Calculated properties

amorphous Al60La28Hf6Zr6 oxynitride with 44% N; r2SCAN+rVV10 (remark: a learned potential made the glass); ρ 4.921 g cm⁻³; elastic modulus 126 GPa; cation coordination number (mean) 4.97; bond length averaged over all bonds 2.137 Å; ΔE_f -2.52 eV per atom
melt-quenched amorphous germanium-arsenic-tellurium (27 at.% Ge, 36 at.% As and 37 at.% Te); r2SCAN with HSE06's shift (remark: a learned potential made the glass; this method failed a lab check: Tauc gap, between like materials); calculated Tauc bandgap E_g 0.564 eV